Calculated properties

formula & space group & case & method & atomic volume [A^3/atom] \\
\hline
Hf$_{2}$Ti$_{2}$VN$_{5}$ & I4/mmm & -1% (001) biaxial strain & DFT-PBEsol & 10.0 \\